Formula; Symmetry; Method; Result
pseudobrookite-type cobalt dititanate; -; r2SCAN+U; "electron effective mass along a 1.3 m_e; electron effective mass m_e* along the c direction 4.4 m_e"
V3Mo(PO4)6; P1; r2SCAN+U; "conduction-band effective mass at 9° to the b direction 5.9 m_e; electron effective mass m_e* at 7° to [10−1] 9.2 m_e; CB effective mass m_e* at 25° from the a* direction 24 m_e"
RbTmMo2O8; C2/c, monoclinic; r²SCAN; "electron effective mass m_e* at 2° to [10−1] 3.0 m_e; electron effective mass m_e* at 21° to [101] 4.3 m_e; m_e* along b 11 m_e"
Ca2Te3O8; C2/c; r²SCAN; "electron effective mass m_e* at 4° to [10−1] 0.57 m_e; electron effective mass m_e* at 9° to [101] 2.3 m_e; m_e* along b 2.4 m_e"
Rb3NdDy2S6; C2/m; r2SCAN+rVV10; "m_e* along b 0.50 m_e; electron effective mass along a 0.50 m_e; electron effective mass perpendicular to the ab plane 0.69 m_e"
BaLa2CoO5; Immm, orthorhombic; r2SCAN+U; "electron effective mass m_e* along the c direction 0.63 m_e; m_e* along b 0.98 m_e; electron effective mass along a 1.6 m_e"
SrCa2WN4; Pmn21, orthorhombic; r²SCAN; "m_e* along b 0.89 m_e; electron effective mass m_e* along the c direction 0.95 m_e; electron effective mass along a 0.97 m_e"
LaCuTa2O7Br; P4/mmm; r²SCAN; "m_e* (∥ ab) 1.2 m_e; electron effective mass m_e* along the c direction 4.7 m_e"
VO3; C2/m; r2SCAN+rVV10; "m_e* along b 2.3 m_e; electron effective mass along a 4.7 m_e"
BaSi(AsO4)2; C2/m, monoclinic; r²SCAN; "m_e* along b 0.42 m_e; CB effective mass m_e* at 9° from the a* direction 0.52 m_e; electron effective mass at 9° from the c axis 0.56 m_e"
SrZn2N2; P-3m1, trigonal; r²SCAN; "m_e* (∥ ab) 0.14 m_e; electron effective mass m_e* along the c direction 0.16 m_e"
NiAuF5; C2/c; r2SCAN+U; "m_e* along b 12 m_e; electron effective mass m_e* at 3° to [101] 17 m_e"